Computed values

- FeZnO₂ [C2/m], same cell size and shape as FeNiO₂: revPBE max. atomic spin moment ms 3.565 μB
- Ba3NAs [Pm-3m], -0.5% uniaxial strain along [111]: DFT (PBEsol) strain energy 0.159 meV per atom, uniaxial stress (tension positive) -0.301 GPa